With DFT-r2SCAN, we obtain for tetragonal Ba₂TaAg₃P₄ [P4₂/nnm] a total magnetic moment per atom of 0.00 μB/atom.
Calculations on cubic U₄Zn₇Ge₆ [Im-3m] with DFT-PBE yield a total magnetic moment per atom of 0.00 μB/atom.